r2SCAN predicts that V_Si near the SiO2/4H-SiC(11-20) interface (3.8 Å into the 4H-SiC from interface 1, at a site bonded to 4 C) (remark: one site in one model; shallow levels aren't counted; the defect moves or rebonds away from this site) has a most stable defect charge state at the valence-band edge of 4H-SiC of 2 e and a q(E_F = E_C), 4H-SiC of -3 e.